[r²SCAN on HSE06 geometries] baddeleyite-type HfO2, Ba_Hf–Cu_i center, charge +1, spin 1, about C1 symmetry, nucleus: Ba with 8 O at 2.38 to 3.25 Å, part of the defect, 3.16 Å from the atom with the most spin: quadrupole coupling eQVzz/h of ¹³⁷Ba = -128 MHz, net spin on the atom (in its Voronoi cell) = 0.025 electrons